With hybrid DFT (HSE06), we obtain for Pb on Zr's site in monoclinic ZrO2 (space group P21/c) (net spin 0 μB at charge 0 and 1 μB at charge -1) (remark: one charge is never the lowest (negative U); the host also self-traps holes; such values missed their lab check) a photoluminescence linewidth at 0 K for recombination of a valence-band hole with the defect in charge state -1 of 0.59 eV. Calculations on an oxygen divacancy (V_{O}–V_{O}) in sapphire (alumina) (N↑ − N↓ equivalent to 1 μB at q = -1 and 0 μB at q = -2) with hybrid DFT (HSE06) (remark: such values missed their lab check) yield a photoluminescence linewidth at 0 K for recombination of a valence-band hole with the defect in charge state -2 of 0.63 eV. Calculations on a substitutional Si impurity at the Hf site adjacent to a substitutional W impurity at the Hf site (Si_{Hf}–W_{Hf}) in monoclinic hafnium oxide (space group No. 14) (N↑ − N↓ equivalent to 0 μB at q = +2 and 1 μB at q = +1) with hybrid DFT (HSE06) (remark: such values missed their lab check) yield a free-to-bound emission linewidth at 0 K (electron capture in charge state +2) of 0.55 eV. Calculations on Al on Ga's site next to a vacancy of Ga in InGaZnO4 (space group P2/m) (with its cations ordered, net spin 1 μB at charge 0 and 0 μB at charge -1) with HISS (remark: one charge is never the lowest (negative U); such values missed their lab check) yield a photoluminescence linewidth at 0 K for recombination of a valence-band hole with the defect in charge state -1 of 0.53 eV. With DFT (r2SCAN), we obtain for a substitutional C impurity at the Si site adjacent to a substitutional C impurity at the Si site (C_{Si}–C_{Si}) in β-silicon nitride (space group No. 176) (spin-polarized, total moment 1 μB at charge state -1 and 0 μB at charge state -2, not the lowest-energy structure but a metastable one at charge state -2) (remark: one charge is never the lowest (negative U); such values missed their lab check) a photoluminescence linewidth at 0 K for recombination of a valence-band hole with the defect in charge state -2 of 0.69 eV. With HISS, we obtain for a substitutional Sn impurity at the Ga site adjacent to an interstitial H atom (Sn_{Ga}–H_{i}) in wurtzite gallium nitride (spin-polarized, total moment 1 μB at charge state +1 and 0 μB at charge state 0, not the lowest-energy structure but a metastable one at charge state +1) (remark: one charge is never the lowest (negative U); such values missed their lab check) a free-to-bound emission linewidth at 0 K (electron capture in charge state +1) of 0.62 eV. Calculations on As on O's site in wurtzite ZnO (space group P63mc) (net spin 1 μB at charge +4 and 0 μB at charge +3) with HISS (remark: it has rearranged away from the named sites; one charge is never the lowest (negative U); the same atoms are lower as another defect; an unsure charge correction; such values missed their lab check) yield a free-to-bound emission linewidth at 0 K (electron capture in charge state +4) of 0.44 eV. With DD-r²SCAN, we obtain for a substitutional C impurity at the O site (C_{O}) in HfZrO4 (HZO) (space group No. 7) (at an O site coordinated by 2 Hf and 2 Zr (mean distance 2.19 Å), magnetic moment 1 μB in charge state -1 and 0 μB in charge state -2) (remark: one charge is never the lowest (negative U); such values missed their lab check) a free-to-bound emission linewidth at 0 K (electron capture in charge state -1) of 0.51 eV. Calculations on a substitutional Tc impurity at the In site (Tc_{In}) in bixbyite indium oxide (6-coordinate In site, mean In–O bond length 2.18 Å, spin-only moments 2 μB (charge +2) and 3 μB (charge +1), charge +2 in a higher-lying local minimum) with HISS (remark: such values missed their lab check) yield a free-to-bound emission linewidth at 0 K (electron capture in charge state +2) of 0.57 eV. Calculations on a substitutional F impurity at the O site (F_{O}) in zircon-type ZrSiO4 (N↑ − N↓ equivalent to 0 μB at q = +1 and 1 μB at q = 0) with HISS (remark: one charge is never the lowest (negative U); such values missed their lab check) yield a photoluminescence linewidth at 0 K for recombination of a valence-band hole with the defect in charge state 0 of 0.60 eV. Calculations on an interstitial N atom (N_{i}) in β-silicon carbide (N↑ − N↓ equivalent to 0 μB at q = +1 and 1 μB at q = 0) with DFT (r2SCAN) (remark: the spin is unsure; a lower electronic state was found; such values missed their lab check) yield a free-to-bound emission linewidth at 0 K (electron capture in charge state +1) of 0.44 eV. Calculations on an interstitial B atom (B_{i}) in diamond (carbon) (spin-polarized, total moment 0 μB at charge state -1 and 1 μB at charge state -2, not the lowest-energy structure but a metastable one at charge state -1) with HISS (remark: the same atoms are lower as another defect; a lower electronic state was found; such values missed their lab check) yield a photoluminescence linewidth at 0 K for recombination of a valence-band hole with the defect in charge state -2 of 0.32 eV.